DFT results

1. YPd7Si2 (I4/mmm), (100) surface, 8.0 Å film: HSE12 theoretical energy band gap 0.0 eV
2. Cd4Ca3 (Immm): r²SCAN theoretical energy band gap 0.0 eV